Calculated properties

With HISS, we obtain for Nb2MoPd (P4/mmm) an elastic Debye temperature of 335.5 K. With PET-OMat-S (machine-learned potential), we obtain for Al4P3N (Pm-3m) an elastic Debye temperature of 661.5 K. With GGA-PBEsol, we obtain for In6AsPS4 (C2/m) an elastic Debye temperature of 279.1 K. Calculations on NbHfCN (Pmma) with GGA-PBEsol yield an elastic Debye temperature of 560.9 K.